Simulation summary

At the LAK on r²SCAN geometries level, a Zn atom (bonded to 4 O; 3.46 Å from the defect) at interstitial H (charge -1; as a hydroxyl; nearest metals Ga at 2.4 Å, Zn at 2.6 Å, Zn at 2.7 Å, Zn at 2.8 Å and Zn at 2.8 Å) in amorphous gallium-zinc oxide (1:5 Ga:Zn) (remark: such values missed their lab check; a learned potential made the glass; metals trap two of the electrons, and in HSE06 such forms are almost never as stable as charge +1; includes a lasting rearrangement of the glass) shows a quadrupole coupling C_Q of ⁶⁷Zn of -17.8 MHz.
At the rev-vdW-DF2 level, the activated complex for hydrogen diffusion into the (10-11) face of ruthenium (most weakly held atom of an adsorbed H layer, 10.6 atoms per nm² (7 per cell), remainder left on the surface, between the shallow (≤ 2.15 Å) and deeper (2.15–4.3 Å) minima, both lowest-energy sites) shows a height of H above the clean surface's top atoms of -2.12 Å, a distance from H to the nearest Ru of 1.66 Å, a distance from H to the nearest other H of the layer of 3.23 Å and a Bader charge of H of -0.19 e.
According to DD-RSH-CAM, C on B's site in Al7BN8 [Cm] (an ordered alloy) has a distance from the C atom to its nearest neighbour, N (charge -2) of 1.52 Å and a displacement of the C atom from the lattice site (charge -2) of 0.93 Å.
At the r²SCAN+rVV10 level, single-layer In2Te3 with an α-In2Se3-type structure (homogeneous switching at fixed cell, TS geometry) (remark: not checked against measurements) shows a shortest In-Te distance (In with 6 neighbors) of 2.84 Å and a longest In-Te distance (In with 6 neighbors) of 3.67 Å.
At the CCSD(T)//ωB97X-D3(BJ) level, the gas-phase ion-pair formation e⁻ + TaEtCl3 → TaCl3⁻ + C2H5⁺ + e⁻ (remark: not checked against measurements; a ground state's spin is unsure) shows a thermochemical threshold energy at 0 K of 9.44 eV.
According to PBEsol, substitutional Mn on the Au site at the 1/2⟨110⟩ edge dislocation in Au [Fm-3m] (slip vector 1/2⟨110⟩ on (111), line sense along ⟨112⟩, one defect per 10.0 Å of dislocation length) (remark: the same calculation in r2SCAN missed its lab check in other metals; only the best place tried, as it's hardly bound or is repelled) has a binding energy to the dislocation (positive if they attract) of 0.02 eV.
According to RPBE//rev-vdW-DF2, the reaction Hf(N(CH3)2)4* + H* → Hf(N(CH3)2)3* + HN(CH3)2* on Si-terminated HfSi(210) (axes b < c < a) (remark: the saddle is only one stage's, and another may be higher; DFT didn't follow the whole path) has an activation barrier from the separately adsorbed reactants of 0.96 eV.
At the r²SCAN+rVV10//rev-vdW-DF2 level, CHC(ads) on C-precovered Ir(111) with an C areal density of 3.9 × 10^14 cm⁻² (cell cross-section 1.03 nm^2) (remark: the same calculation in rev-vdW-DF2 missed its lab check on clean surfaces; the layer rearranges into a higher form than its reference, and a lower one may exist; the search may have missed a lower arrangement of the layer) shows a formation energy (against CH4(g) and H2(g)) of 3.34 eV and a change in adsorption energy from the clean surface (positive if weaker) of 0.73 eV.
At the r²SCAN on r²SCAN+rVV10 geometries level, an F atom (bonded to C, and to Hf of the surface) of intact adsorbed CH3F on OH-terminated m-HfO2(-111) (terminal OH: 2.3 nm⁻², bridging OH: 2.3 nm⁻²) (adsorbed at an areal density of 0.76/nm²) shows a Bader charge of F (ground state) of -0.68 e, a Bader charge of F (with the core hole, counting its charge) of 0.03 e and an adsorbate's gain of Bader electrons with the core hole (which overstates the charge transfer) of 0.11.
At the r²SCAN on HSE06 geometries level, substitutional Co on the Hf site in HfSiO4 [I41/amd] (charge -3, spin 1, about C2v symmetry, nucleus: Hf with 8 O at 2.00 to 2.36 Å, 3.4 Å from the atom with the most spin, mean of 2 alike) (remark: hardly checked against measurements for such a metal; the isotropic part lacks core polarization) shows an isotropic ¹⁷⁷Hf hyperfine coupling a of 0.24 MHz and an axial ¹⁷⁷Hf hyperfine coupling b (A∥ = a + 2b) of 0.20 MHz.
According to PBEsol on HSE06 geometries, the complex formed by substitutional Sc on the Al site and substitutional Si on the Al site in wurtzite AlN (charge state 0, total spin 1/2, approximate point group C1) has a net spin on all the Al atoms of 0.38 electrons, a net spin on all the N atoms of 0.32 electrons, a net spin on all the Sc atoms of 0.28 electrons and a net spin on all the Si atoms of 0.02 electrons.
At the ωB97X-D3(BJ) level, gaseous Co(HCOO)Cl shows a dipole moment of 3.04 D.